We ran HSE06 on the (010) surface of Ga3AlAs2Sb2 (Cm) (4.2 Å film) and found that its conduction band minimum below the vacuum level is 3.49 eV.

When a two-dimensional crystal of PtSSe (C2/m) (4L) is calculated with r²SCAN, the conduction band minimum below the vacuum level is 4.78 eV.

We ran GGA-PBEsol on O<sub>6</sub>PoPtSr (11-20) (P312) (film thickness 8.1 Å) (remark: doubtful: the cell isn't fully relaxed) and found that its conduction band minimum below the vacuum level is 5.64 eV.

We ran vdW-DF2 on Al<sub>2</sub>AsCuSe<sub>2</sub> (100) (I-4m2) (film thickness 3.9 Å) and found that its conduction band minimum below the vacuum level is 4.20 eV.

When Hg<sub>2</sub>SeTe (100) (P-4m2) (film thickness 20.2 Å) is calculated with r²SCAN, the conduction band minimum below the vacuum level is 5.01 eV.

We ran HISS on the (010) surface of FeSbSe (P21/c) (12.1 Å film) and found that its conduction band minimum below the vacuum level is 4.38 eV.

When a film, in (010) orientation, of Ba<sub>3</sub>Bi<sub>4</sub>In<sub>2</sub> (thickness t ≈ 7 Å (ordered-cell indices), Al substitution at the outermost In sites) is calculated with GGA-PBEsol, the conduction band minimum below the vacuum level is 3.03 eV.

We ran HISS on Ca<sub>5</sub>S<sub>6</sub>Sr (010) (C2/m) (film thickness 18.1 Å) and found that its conduction band minimum below the vacuum level is 1.97 eV.

We ran HSEsol on a sheet of LuH2Br (R-3m) (2 layers) and found that its conduction band minimum below the vacuum level is 2.92 eV.

When a film, in (001) orientation, of AlN<sub>2</sub>Sc (thickness ≈ 8 Å, indexed as {100} in the underlying cubic cell) is calculated with GGA-PBEsol, the conduction band minimum below the vacuum level is 2.44 eV.

When the (10-10) surface of β-SrCN2 (R-3m) (5.7 Å film) is calculated with r²SCAN+SOC, the conduction band minimum below the vacuum level is 2.57 eV.

When the (100) surface of VAlO3 (P21/m) (9.8 Å film) is calculated with HSE06 (remark: not the ground state), the conduction band minimum below the vacuum level is 3.55 eV.